Task: estimate the DFT (r2SCAN) result for Mo2IrPt in Pmma.
Answer: average volume per atom 14.9 Å³/atom